Simulation summary

r2SCAN meta-GGA gives TiSiC$_2$ [P6$_3$mc] (pressure: 5 GPa) a lattice constant a of 3.205 Å, a unit cell dimension c of 10.26 Å, a D$_{calc}$ of 3.640 g/cc, an average nearest-neighbor distance ⟨d$_{NN}$⟩ of 1.901 Å, a d$_{min}$(Si–first shell) of 1.859 Å and a distance from Si to its farthest first-shell neighbor of 1.923 Å. r2SCAN+D3(BJ) gives ordered ZnS$_{0.75}$Se$_{0.25}$ [Cm] a computed minimum direct band gap of 2.400 eV.